First-principles data

tetragonal SrPdAl₃ (I4mm, tetragonal) / PBEsol / lowest ω_opt(Γ) (< 0 if imaginary) 102.9 cm-1 / ρph(300 K) in the ab plane 13.78 micro-ohm cm / ρph(300 K) along c 14.58 micro-ohm cm / λ 0.366 / electron MFP at 300 K 9.241 nm
tetragonal Ag₂Pt₅ (I4/mmm, tetragonal) / vdW-DF2 / mean density of states in a window of roughly ±0.2 eV centred on EF 1.213 states/eV per atom
tetragonal Sc₃Pt₂Au (P4/mmm, tetragonal) / PET-OMat-S (machine-learned potential) / ΔEf -1.09 eV atom⁻¹
orthorhombic AgPdIn₂Bi₂ (F222, orthorhombic) / MS0 / ΔEf -0.13 eV atom⁻¹
orthorhombic PtGe₂ (Pnnm, orthorhombic) / PBEsol / ΔEf -0.38 eV atom⁻¹
Ga6P4AsSb (P3m1) / PET-OMAD-S (machine-learned potential) / lowest ω_opt(Γ) (< 0 if imaginary) 36.63 cm-1 / orientation-averaged phonon thermal conductivity at 300 K 14.52 W m⁻¹ K⁻¹ / κL (⊥ c, 300 K) 17.76 W m⁻¹ K⁻¹ / κL along the c axis at 300 K 8.035 W m⁻¹ K⁻¹ / orientation-averaged phonon thermal conductivity at 300 K for isotopically pure material 14.97 W m⁻¹ K⁻¹
tetragonal Li₂InAlSe₄ (I4̄, tetragonal) / PBEsol / εs 8.3
orthorhombic SrCaMg₄Zn₂Sn₂ (Amm2, orthorhombic) / PBEsol / bulk modulus 43 GPa
LaAgIn5 (P4/mmm) / LDA / volume per atom 23.9 Å3/atom
monoclinic PbCO₂Cl (C2/m, monoclinic), -2% biaxial strain in the (010) plane / vdW-DF-C09 / volume per atom 15.6 Å3/atom
tetragonal In₄NAs₂Sb (I4̄, tetragonal) / PET-MAD-S 1.6 (machine-learned potential) (remark: without LO-TO splitting) / ω_max(Γ) 456 cm-1
Al2TeS2 (Cc) / r²SCAN / ρ_calc 3.300 g/cm3 / average distance from each atom to its closest neighbor 2.352 Å / lattice parameter a 6.826 Å / cell length b 11.83 Å / lattice constant c 6.497 Å / angle β between the conventional lattice vectors a and c 109.5 °